First-principles data

band alignment (HSE06, as a correction to r2SCAN+U+rVV10) predicts that the (001) surface of Li2NiO3 (C2/m) (remark: about 2.6 eV more on a face of like energy) has a HSE06 hole injection barrier from InP at the lowest-energy surface of -1.04 eV.